Simulation summary

r2SCAN run on Nb7Ti (I4/mmm), Zr_Nb center (site 1 of 3), substituted fraction x = 1/28 finished: energy of substitution = 0.42 eV
r2SCAN run on Fe4Ge2Y(1 0 0) (P42/mnm), thickness t = 10.7 Å (remark: doubtful) finished: workfunction = 4.51 eV
HSEsol+SOC run on S2Se8Sn4Zr (P3m1), neutral Vac_Se center (site 1 of 8), 45 atoms per supercell finished: theoretical width of the largest electronic gap close to EF = 0.882 eV, theoretical electronic gap between occupied and empty levels = 0.882 eV
HSE06 run on Ge2Ti2W(1 0 1) (P4/mbm), thickness t = 12.3 Å finished: theoretical band gap Eg = 0.00 eV
MACE-MPA-0 (machine-learned potential) run on Sn3O4 (P21/c), Ti substituting for Sn (6-fold site), 1 in 12 (remark: doubtful: it includes the strain energy of another functional's geometry) finished: energy of substitution = -3.93 eV
GAM run on BaPtSi3(1 0 0) (I4mm), thickness t = 8.8 Å (remark: doubtful: it includes the strain energy of another functional's geometry) finished: specific surface energy = 0.66 J/m2
rVV10 run on Mo2Se8VW (P3m1), Ta_Mo center (site 2 of 2), substituted fraction x = 1/6 finished: density of electronic states g(E) within roughly 0.4 eV on either side of the Fermi level = 0.273 states/eV per atom, degree of spin polarisation around EF = -14.02 %, total magnetization of the cell = 2.848 Bohr magnetons, highest spin moment of any atom = 0.943 Bohr magnetons
HSE06+D3 run on BiInS (C2/m), sheet, 5 monolayers finished: EA = 3.81 eV